Simulation summary

Calculations on C on Si's site next to Sn on Si's site in alpha-quartz SiO2 (space group P3221) (charge 0, atom: C with 4 O at 1.39 to 1.40 Å, part of the defect) with r²SCAN ΔSCF (remark: such values missed their lab check) yield a C 1s XPS chemical shift vs. C on the Si site (q = 0) of -0.38 eV, an initial-state contribution to the C 1s core-level shift relative to substitutional C on the Si site in charge state 0 of -0.28 eV and a final-state contribution to the C 1s core-level shift relative to C on the Si site in charge state 0 of -0.10 eV.